compound & symmetry & method & remark & K0 [GPa] \\
\hline
TaWCN & Pm & MACE-MPA-0 (machine-learned potential) & - & 357 \\
GdGa3O6 (gadolinium gallium oxide) & C2/m, monoclinic & DFT-PBEsol & - & 130 \\
chalcopyrite BeSiAs2 & - & PET-OMAD-S (machine-learned potential) & - & 76 \\
Al4 Bi2 In1 P3 & R3m, rhombohedral & DFT-PBEsol & - & 58 \\
C3 Ge1 Si6 & R3m, rhombohedral & PET-OMat-S (machine-learned potential) & - & 119 \\
Zr2VC3 (zirconium vanadium carbide) & I4/mmm, tetragonal & PET-OMat-S (machine-learned potential) & - & 219 \\
Cd3 Hg3 S4 Te2 & P3m1, trigonal & DFT-PBEsol & - & 52 \\
KBaSF & P4/nmm & DFT-PBEsol & - & 36 \\
SrCa2S3 (strontium calcium sulfide) & P-3m1, trigonal & MACE-MPA-0+D3(BJ) (machine-learned potential) & - & 59 \\
N1 Ni1 Si1 Y1 & P4/nmm, tetragonal & PET-OMAD-S (machine-learned potential) & - & 156 \\
RuCu3Al4 intermetallic & Cmmm, orthorhombic & MACE-MPA-0 (machine-learned potential) & - & 149 \\
Cd6 S3 Se1 Te2 & P3m1, trigonal & DFT-PBEsol & - & 51 \\
ZnHfSb (zinc hafnium antimonide) & P4/nmm, tetragonal & DFT-HSE06 & - & 86 \\
Hf3Mn2Pd intermetallic & P4/mmm, tetragonal & DFT-PBEsol & - & 176 \\
CdCo3O4 (cadmium cobalt oxide) & P-4m2, tetragonal & PET-OMat-S (machine-learned potential) & not the ground state & 116 \\
La3AuGa2 intermetallic & P4/mmm, tetragonal & DFT-PBEsol & - & 62 \\
C4 Ge1 Pb2 Si3 & I-4m2, tetragonal & DFT-PBEsol & - & 131 \\
Au3 Se2 Ta1 Te2 & Cmm2, orthorhombic & DFT-PBEsol & - & 33 \\
MgLaSn intermetallic & P4/nmm, tetragonal & DFT-PBEsol & - & 56 \\
rhodium diarsenide & P21/c, monoclinic & PET-OMAD-S (machine-learned potential) & - & 136 \\
CsHgInCl6 (cesium mercury indium chloride) & P312, trigonal & DFT (LDA) & - & 20 \\
Cd2HgS2Te & I-4m2 & SevenNet-l3i5 (machine-learned potential) & - & 44 \\
Al4P3N & P-43m & PET-MAD-S 1.6 (machine-learned potential) & - & 104 \\
ScNi2Pb intermetallic & Fm-3m, cubic & DFT-PBEsol & - & 130 \\